Calculated properties

1. Ti2GeN in P63/mmc, Nb substituting for Ti, 1 in 16: r2SCAN lattice parameter a 3.038 Å, cell length c 12.85 Å, ⟨d_NN⟩ (dopant site, 3-fold coordination) 2.189 Å, volume change per atom 0.684 %
2. Ca3PtZn3 in P-1, Fe substituting for Pt, 1 in 4: r2SCAN lattice parameter a 4.322 Å, lattice parameter b 5.774 Å, cell length c 14.41 Å, ⟨d_NN⟩ (dopant site, 4-fold coordination) 2.542 Å, volume change per atom 0.155 %
3. InP (indium phosphide), Na(In) center, 1 in 16: r2SCAN lattice parameter a 5.923 Å, ⟨d_NN⟩ (dopant site, 4-fold coordination) 2.703 Å, volume change per atom 0.935 %
4. Nb2W2S5Te3 in Cm, P substituting for S (site 2 of 5), 1 in 10: r2SCAN+D3(BJ) lattice parameter a 26.26 Å, lattice parameter b 3.399 Å, cell length c 5.822 Å, ⟨d_NN⟩ (dopant site, 3-fold coordination) 2.384 Å, volume change per atom -0.169 %